DFT results

HSE06 on r2SCAN geometries predicts that the (111) coherent twin boundary in cubic gallium antimonide (GaSb) in F4̄3m (rotation twin, repeat distance 36 Å along the normal) (remark: not checked against measurements; a shift away from the gap comes only from the repetition) has a computed bandgap narrowing of -0.006 eV, a valence band edge shift with respect to the perfect crystal of 0.004 eV and a conduction-band-edge shift with respect to the defect-free crystal, ΔE_CBM of 0.010 eV.